Calculated properties

* germanium(IV) oxide (GeO2) (space group P21/c, No. 14): DSH computed bandgap energy 8.19 eV; vs lab value: GeO2 (amorphous): optical gap = 5.63 eV
* RhSn4 (space group P3121, No. 152): DFT-PBEsol computed bandgap energy 0.00 eV
* gallium monophosphide (GaP) (space group R-3m, No. 166), +3% [11-20]/[1-100] shear strain: PBE0@PBE computed bandgap energy 1.90 eV; vs lab value: GaP (F-43m): band gap = 2.24 eV (p-type)
* Ta3VMoC5 (space group Cm): hybrid DFT (HSE06) computed bandgap energy 0.00 eV
* Ti3Nb3Pd2 (space group R32): DFT (LDA) computed bandgap energy 0.00 eV
* ZrSnS4 (space group P-4m2, No. 115): hybrid DFT (HSE06) computed bandgap energy 1.78 eV
* In8Al2As8BiSb (space group Pm): hybrid DFT (HSE06) computed bandgap energy 0.17 eV
* Mg2AgGaSeS3 (space group Cm, No. 8): MN12-SX computed bandgap energy 3.06 eV
* CrPd8 (space group I4/mmm, No. 139), FM ordering: hybrid DFT (HSE06) computed bandgap energy 0.00 eV
* Pd2BiTe3 (space group P-3m1): hybrid DFT (HSE06) computed bandgap energy 0.00 eV
* B6NP5 (space group Pmm2): hybrid DFT (HSE06) computed bandgap energy 1.70 eV
* Rb2InAsBr6 (space group R-3, No. 148): hybrid DFT (HSE06) computed bandgap energy 1.11 eV
* TaPt3Se8 (space group C2/m, No. 12), uniaxial [001] strain of +1.6%, laterally clamped: DFT (LDA) computed bandgap energy 0.00 eV
* Cs2LiOsC6N6 (space group Fm-3m, No. 225): HSE12 (remark: doubtful: the run may have ended in a false, metastable or unconverged electronic or spin state) computed bandgap energy 0.00 eV
* SrCu2NiF8 (space group P2/m, No. 10): SOGGA (remark: not the ground state) computed bandgap energy 0.00 eV
* Pd4AgAuSn2 (space group P4/nmm, No. 129): DFT-PBEsol computed bandgap energy 0.00 eV
* scheelite lutetium vanadate: r2SCAN+rVV10 computed bandgap energy 3.06 eV; vs lab value: LuVO4 (I41/amd): band gap = 3.8 eV (single crystal)
* Sr2Cu3O5 (space group Cmmm, No. 65), -0.8% [100] uniaxial strain: PBEsol+DMFT computed bandgap energy 0.00 eV
* CH4P2Se (space group P21212), at 0.5 GPa: HSE12s computed bandgap energy 1.63 eV
* Pd5Ni (space group P-62m, No. 189): DFT (LDA) computed bandgap energy 0.00 eV
* copper(II) metavanadate (CuV2O6) (space group P-1, No. 2), -1% [001] uniaxial strain: hybrid DFT (HSE06) computed bandgap energy 3.49 eV
* Cd6S3SeTe2 (space group Cm): r2SCANh computed bandgap energy 1.24 eV
* VMnIrNi (space group Pmmm): DFT (LDA) computed bandgap energy 0.00 eV
* ordered ZrHf1.25Ti0.75V (space group I4mm, No. 107): TM computed bandgap energy 0.00 eV